DFT results

We ran DFT (PBEsol) on a Hᵢ (q = 0) center in rhombohedral ordered Si₀.₅Ge₀.₅ [R3̄m, rhombohedral] (52-atom cell, Ge-rich growth conditions) (remark: doubtful: it includes the strain energy of another functional's geometry) and found that its E_f is 1.17 eV.
When a V_Pt (q = 0) center in orthorhombic zirconium platinum silicide ZrPtSi₂ [Pmma, orthorhombic] (relative to the pure elements, supercell of 32 atoms) is calculated with PET-OMat-S (machine-learned potential), the E_f is 2.06 eV.
We ran MACE-MPA-0 (machine-learned potential) on a P_N (q = 0) center in trigonal AsIn₃NP [P3m1, trigonal] (relative to the pure elements, supercell of 24 atoms) and found that its E_f is -1.35 eV.
We ran PBE+D3(BJ) on a Bi_V (q = 0) center in monoclinic BiBr₂P₂V [Pm, monoclinic] (relative to the pure elements, supercell of 24 atoms) and found that its E_f is 0.80 eV.
When a Bᵢ (q = 0) center in tetragonal cesium manganese antimonide CsMnSb [P4/nmm, tetragonal] (relative to the pure elements, supercell of 24 atoms) is calculated with DFT (PBEsol), the E_f is 1.36 eV.
When a V_Zn (q = 0) center in orthorhombic ordered Mg₀.₅Hg₀.₂₅Zn₀.₂₅O [Amm2, orthorhombic] (relative to the pure elements, supercell of 32 atoms) is calculated with MACE-MPA-0 (machine-learned potential) (remark: doubtful), the E_f is 4.02 eV.
When a neutral N vacancy (site 3 of 4) in Mg2GeSiN4 [Pc] (32-atom cell, from the pure elements) is calculated with revPBE+D3(BJ) (remark: doubtful: it includes the strain energy of another functional's geometry), the E_f is 4.19 eV.
We ran DFT (PBEsol) on a Pᵢ (q = 0) center in marcasite-type P₂Ru (24-atom cell, Ru-rich growth conditions) (remark: doubtful: it includes the strain energy of another functional's geometry) and found that its E_f is 5.42 eV.